DFT results

Within HSE06 on r²SCAN geometries, an O atom (bonded to 2 Ga and 1 Zn; 3.33 Å from the defect) at an O vacancy holding one H (charge -1; as H on metal; the missing O was bonded to 1 Ga and 3 Zn; nearest metals Zn at 2.0 Å, Ga at 2.2 Å, Zn at 2.5 Å, Zn at 2.5 Å and Zn at 2.7 Å) in low-density amorphous structure of InGaZnO₄ at 5.53 grams per cubic centimetre (remark: such values missed their lab check; a learned potential made the glass; it may ionize in a larger cell; metals trap two of the electrons, and in HSE06 such forms are almost never as stable as charge +1) is found to have a quadrupole coupling C_Q of ¹⁷O of 5.67 MHz.